HISS gives a (112̄0) slab of RbHgTlCl₆ in P312 (t_film = 3.4 Å) (remark: doubtful: it includes the strain energy of another functional's geometry) a surface energy of 0.07 J/m2.